CrO₂H (Pnnm) by r2SCAN meta-GGA => largest atomic moment 2.42 μB, magnetisation 0.00 T, lead of parallel spins over the best other order -12 meV per magnetic atom
CuPdO2 (Pmna) by DFT (PBE) => largest atomic moment 0.41 μB, magnetisation 0.00 T, lead of parallel spins over the best other order -33.9 meV per magnetic atom